YTaRu2 (Fm-3m) by DFT (r2SCAN) → density 11.36 g/cm³, energy above competing phases 87 meV/atom, cohesive energy 6.54 eV/atom, states at Fermi level 0.14 per eV per atom